DFT results

Task: estimate the HSE06 result for Sb replacing S in rhombohedral Cu3VS3Se (space group R3m) (sublattice concentration 1/12) (remark: doubtful: it includes the strain energy of another functional's geometry).
Answer: substitution energy 2.63 eV

Task: estimate the PET-OMat-S (machine-learned potential) result for the (010) surface of GaAl2Sb3 (space group Cc) (6.5 Å film).
Answer: surface energy per unit area 0.51 J m⁻²

Task: estimate the r2SCAN result for the (010) surface of Sr3In2As4 (space group C2/m) (8.7 Å film).
Answer: electron affinity 2.97 eV

Task: estimate the HSE06 result for Ga replacing Si in tetragonal PuRh2Si2 (space group I4/mmm) (sublattice concentration 1/10) (remark: not the ground state).
Answer: DOS within ~0.4 eV of E_F 0.322 states/eV per atom, electron spin polarization in an energy window around E_F 5.63 %, net spin magnetic moment per cell 26.41 μB and largest single-site spin moment (m_max) 4.855 μB